crystal  space group  method  elastic constant C33 [GPa]  elastic constant C44 [GPa]  Poisson's ratio (Hill)  polycrystalline longitudinal elastic wave velocity vl [km/s]  speed of sound (shear waves, polycrystal) [km/s]  Debye temperature derived from elastic moduli [K]
LaRh3Al2  P6/mmm  DFT-HSE06  260.9  71.41  0.275  5.609  3.123  400.8